{"formula": "CrTiP8", "sg": "C2", "xc": "AM05", "magnetic moment per atom [Bohr magnetons per atom]": 0.05}
{"formula": "CrHfSi", "sg": "Pnma", "case": "Y dopant on a Hf site, 1 in 8", "xc": "HSE06", "substitution energy E_sub [eV]": 1.10}
{"formula": "Al5ZrSc2", "sg": "I4/mmm", "xc": "SevenNet-0 (machine-learned potential)", "bulk modulus B [GPa]": 92}
{"formula": "SrAsH", "sg": "R3m", "case": "neutral As vacancy, 36-atom cell, from the pure elements", "xc": "MACE-MPA-0+D3(BJ) (machine-learned potential)", "formation energy [eV]": 1.43}